Simulation summary

hexagonal AmCl3 (americium(III) chloride) (space group P6_3/m), (0001) facet, slab thickness = 8.2 Å by DFT (PBEsol) (remark: doubtful) -> density of states N(E) averaged over approximately EF ± 0.2 eV 1.740 states/eV per atom, electron spin polarization in an energy window around EF 100 %
monoclinic In4TeS3 (space group Pm), V_Te× center, 32-atom cell, chemical potentials of the pure elements by PET-MAD-S 1.6 (machine-learned potential) -> ΔEf 1.66 eV
Ag13In2 (space group P-1), (110) surface, 7.8 Å film by r2SCAN meta-GGA (remark: doubtful) -> density of states N(E) averaged over approximately EF ± 0.2 eV 0.378 states/eV per atom
Zn2SnSi2O8 (space group C2/m), neutral Zn-on-Si antisite, 26-atom cell by r2SCAN meta-GGA -> average outward displacement of the defect's nearest neighbors 0.238 Å, maximum host-atom displacement 0.293 Å